Calculated properties

## MgO (Fm-3m), S on O's site, neutral
r2SCAN meta-GGA results
interatomic separation r(S-Mg) for the 6 Mg atoms closest to S: 2.27 Å
longitudinal force constant ΦL(S–Mg) for the 6 Mg atoms nearest to S: 8.2 eV/Å²